{"formula": "Lu4Rh7Ge6", "sg": "Im-3m, No. 229", "xc": "DFT-r2SCAN", "total magnetic moment per atom [μB/atom]": 0.00}